First-principles data

CsHo2Ag3Te5 (Cmcm); r²SCAN+rVV10; mean electron mass 0.56 m_e